HfZrN in Cmmm, -2% [010] uniaxial strain by DFT (r2SCAN) → minimum optical phonon frequency ω_min at the Γ point (imaginary modes negative) 35.83 cm⁻¹
barium monoferrite (BaFe2S4) by DFT (r2SCAN) → reciprocal of the direction-averaged inverse hole effective mass 1.811 m0, maximum local spin moment 3.245 Bohr magnetons
wurtzite aluminum antimonide, strained +1.5% in shear between [11-20] and [0001] by DFT (PBEsol) → total energy per atom referenced to zero strain 0.467 meV/atom, shear component of the stress tensor 0.342 GPa
BaCaTi2O6 in Fm-3m by MACE-MPA-0+D3(BJ) (machine-learned potential) → volume 12.2 Å3/atom
AlBN2 in P-6m2 by PBE+D3(BJ) → volume 11.1 Å3/atom
In4GaBP6 in Cm by PET-OMAD-S (machine-learned potential) → Debye temperature ΘD from the average sound velocity 337.1 K
MnNiAg2 in P4/mmm by MACE-MPA-0 (machine-learned potential) → ΔEf 0.26 eV/atom
MgCdSn2O6 in R3 by GW (G₀W₀@PBE) → computed bandgap energy 2.93 eV